First-principles data

We ran r2SCAN on the (10-10) surface of Nb4Mo3Ru2 (P-3m1) (7.7 Å film) (remark: doubtful) and found that its mean density of states in a window of roughly ±0.2 eV centred on EF is 0.850 states/eV per atom. When the (100) surface of CaRu2As2 (I4/mmm) (6.2 Å film) is calculated with WC, the mean density of states in a window of roughly ±0.2 eV centred on EF is 0.679 states/eV per atom. We ran PBEsol on Ti4Mo3 (Cm) and found that its mean density of states in a window of roughly ±0.2 eV centred on EF is 1.177 states/eV per atom, its isotropic shear modulus μ (Hill approximation) is 54.04 GPa, its Young's modulus (Voigt–Reuss–Hill average) is 146.2 GPa, its Poisson's ratio (Voigt–Reuss–Hill average) is 0.353, its polycrystalline longitudinal sound velocity is 5.729 km/s and its isotropic aggregate VS is 2.731 km/s. We ran PBEsol on orthorhombic LaNi2Al5(010) surface (Immm) (d_slab = 10.5 Å) and found that its mean density of states in a window of roughly ±0.2 eV centred on EF is 0.428 states/eV per atom. When orthorhombic YPd2Ga(100) surface (Pnma) (d_slab = 3.6 Å) is calculated with PBEsol (remark: doubtful), the mean density of states in a window of roughly ±0.2 eV centred on EF is 0.533 states/eV per atom. When rhombohedral Zr2Mo2C3(11-20) surface (R3m) (d_slab = 4.7 Å) is calculated with r2SCAN, the mean density of states in a window of roughly ±0.2 eV centred on EF is 0.513 states/eV per atom. When a (001) surface slab of Ca3Mg2In2 (thickness ≈ 10 Å, indices referred to the ordered cell) is calculated with PBEsol, the mean density of states in a window of roughly ±0.2 eV centred on EF is 0.661 states/eV per atom. When monoclinic zirconium(IV) telluride(010) surface (C2/m) (d_slab = 7.7 Å) is calculated with PBEsol, the mean density of states in a window of roughly ±0.2 eV centred on EF is 0.596 states/eV per atom. We ran vdW-DF2 on tetragonal RhPd8(110) surface (I4/mmm) (d_slab = 11.6 Å) and found that its mean density of states in a window of roughly ±0.2 eV centred on EF is 2.199 states/eV per atom. When a (110) surface slab of LaYRhCu (~10 Å thick, outermost La replaced by Pr) is calculated with PBEsol, the mean density of states in a window of roughly ±0.2 eV centred on EF is 1.683 states/eV per atom, the spin polarization P close to the Fermi level is 50.01 % and the highest spin magnetic moment among all atomic sites is 2.087 Bohr magnetons. When the (110) surface of AgCu7 (P4/mmm) (3.7 Å film) is calculated with r²SCAN+D3(BJ), the mean density of states in a window of roughly ±0.2 eV centred on EF is 0.305 states/eV per atom. When a (101) surface slab of BaMg (film thickness ~12 Å) is calculated with v2-sregTM, the mean density of states in a window of roughly ±0.2 eV centred on EF is 1.077 states/eV per atom.